formula	system	theory	remark	result
reaction of [Ti(OH)4(H2O)2] with C8H6O4 in water to give [Ti(C8H5O4)(OH)3(H2O)2] and H2O	ligand, in any protonation state: phthalate	PBE0-D3(BJ)/SMD//B3LYP-D4 with 12 explicit outer waters	not checked against measurements, and ωB97M-V/SMD's mean absolute error on binding constants is 1.8 log units	decadic logarithm of K_eq at 25 °C 8.1
substitution step from [SiO(OH)3]⁻ to [Si(H2SiO4)(OH)3]⁻ in water (H4SiO4 consumed, H2O released)	ligand, in any protonation state: silicate	PBE0-D3(BJ)/SMD//B3LYP-D4 with no outer waters	not checked against measurements, and ωB97M-V/SMD's mean absolute error on binding constants is 8.1 log units	decadic logarithm of K_eq at 25 °C 3.5
substitution step from [B(OH)4]⁻ to [B(H3SiO4)(OH)3]⁻ in water (H4SiO4 consumed, H2O released)	ligand, in any protonation state: silicate	ωB97M-V/SMD//B3LYP-D4 with 12 explicit outer waters plus a DLPNO-CCSD(T) correction found without them	not checked against measurements, and ωB97M-V/SMD's mean absolute error on binding constants is 1.8 log units	decadic logarithm of K_eq at 25 °C 1.3
substitution step from [SbF5(OH)]⁻ to [SbF6]⁻ in water (HF consumed, H2O released)	-	PBE0-D3(BJ)/SMD//B3LYP-D4 with 12 explicit outer waters	not checked against measurements, and ωB97M-V/SMD's mean absolute error on binding constants is 1.8 log units	decadic logarithm of K_eq at 25 °C -3.2
aqueous equilibrium [NbO(OH)4(H2O)]⁻ + C6H6O2 ⇌ [NbO(C6H4O2)(OH)2(H2O)]⁻ + 2 H2O	ligand, in any protonation state: catecholate	DLPNO-CCSD(T)/CBS//B3LYP-D4 plus ωB97M-V/SMD solvation with no outer waters	not checked against measurements, and ωB97M-V/SMD's mean absolute error on binding constants is 8.1 log units	decadic logarithm of K_eq at 25 °C 11.5
formation of [SnF3(OH)3]²⁻ from [SnF2(OH)4]²⁻ and HF in aqueous solution with release of H2O	-	PBE0-D3(BJ)/SMD//B3LYP-D4 with no outer waters	not checked against measurements, and ωB97M-V/SMD's mean absolute error on binding constants is 8.1 log units	decadic logarithm of K_eq at 25 °C 10.0
the aqueous equilibrium [Ge(OH)5]⁻ + H3PO4 ⇌ [Ge(HPO4)(OH)3]⁻ + 2 H2O	ligand, in any protonation state: phosphate	ωB97M-V/SMD//B3LYP-D4 with no outer waters	not checked against measurements, and ωB97M-V/SMD's mean absolute error on binding constants is 8.1 log units	decadic logarithm of K_eq at 25 °C 10.8; standard Gibbs energy of reaction (Δ_rG°) at 25 °C -61.8 kJ/mol
ligand exchange reaction [TiO(H2O)5]²⁺ + H4SiO4 → [Ti(H3SiO4)(OH)(H2O)4]²⁺ + H2O in water	ligand, in any protonation state: silicate	LC-ωPBE-D3(BJ)/SMD//B3LYP-D4 with no outer waters	not checked against measurements, and ωB97M-V/SMD's mean absolute error on binding constants is 8.1 log units	decadic logarithm of K_eq at 25 °C -1.0